According to r²SCAN, SrCaY₂Au₄Zn₄ (space group No. 12) ((001) in-plane biaxial strain of -2.4%) has an energy relative to the unstrained cell of 8.248 meV/atom and a mean in-plane stress, positive in tension of -2.449 GPa. At the HISS level, InGa₅B₂Sb₈ (space group No. 160) shows a volume of 26.3 Å³ per atom. At the HISS level, CdSnP₂ chalcopyrite ([110], [001] shear strain component = +3%) shows a lowest optical phonon at the zone centre (negative if imaginary) of 67.53 cm⁻¹. At the r²SCAN level, CsIrTe₂ (space group No. 166) (uniaxial strain ∥ [0001]: +1.5%) shows a mean transverse strain of -0.272 %. According to r²SCAN, PoAlGaO4 (space group I-4m2) has a volume of 18.9 Å³ per atom. According to GGA-PBEsol, Ca₂Pt₃Ag (space group No. 166) has a formation energy of -0.75 eV per atom. According to LAK, Nb4Cu3 (space group P6/mmm) has a density of states within about 0.2 eV of the Fermi level of 0.825 states/eV per atom. At the PBEsol+D3(BJ) level, AlN (space group No. 194) shows a calculated band gap of 4.79 eV. When AlN (P63mc) is measured, the band gap is 6.3 eV (direct). At the r²SCAN level, Ag₃In₂GaO₆ (space group No. 12) shows a volume of 13.8 Å³ per atom. At the r²SCAN level, AcCuOTe (space group No. 129) shows a formation energy of -2.08 eV per atom. According to HSEsol, Nb₂Pd (space group No. 129) has a lowest optical phonon at the zone centre (negative if imaginary) of 64.99 cm⁻¹. According to GGA-PBEsol, FeGaGe (space group No. 129) has a calculated band gap of 0.00 eV. According to rVV10, VReS₃Te (space group No. 156) (cell parameters taken from MoReS₃Te) has a lowest optical phonon at the zone centre (negative if imaginary) of 23.10 cm⁻¹. According to r²SCAN, Cs₃KLi₂P₂ (space group No. 6) ([001], [010] shear strain component = +2.25%) has an energy relative to the unstrained cell of 0.430 meV/atom and a shear stress of 0.182 GPa. According to sX-LDA, SnHgSe2 (space group Pmmn) has a calculated band gap of 0.00 eV. According to LDA, Ta₂Si₃C₅ (space group No. 156) (uniaxial strain ∥ [0001]: -0.75%) has a density of states within about 0.2 eV of the Fermi level of 0.302 states/eV per atom. At the GW (G₀W₀@r2SCAN) level, Cd₃S₂Te (space group No. 44) shows a calculated smallest direct gap of 1.552 eV. According to BLYP, In4GeBi2S (space group I-42m) has a calculated band gap of 0.00 eV. At the LDA level, PdNiGe (space group P4/nmm) (+0.5% uniaxial strain along [001]) shows a calculated band gap of 0.00 eV. According to PBEsol+D3(BJ), KGaGeSeS₃ (space group No. 1) has a formation energy of -0.80 eV per atom. At the PET-MAD-S 1.6 (machine-learned potential) level, K₂Li₄AsSb (space group No. 25) (remark: without LO-TO splitting) shows a highest zone-center phonon frequency of 430 cm⁻¹. According to rVV10, C₃S₂ (space group No. 64) (at 1 gigapascals) has a calculated band gap of 1.38 eV. At the PET-OMat-S (machine-learned potential) level, Cd₃Ag (space group No. 65) (remark: without LO-TO splitting) shows a highest zone-center phonon frequency of 152 cm⁻¹. According to GGA-PBEsol, Ag4Ge2S2Te3Se (space group P1) has a lowest optical phonon at the zone centre (negative if imaginary) of 24.37 cm⁻¹.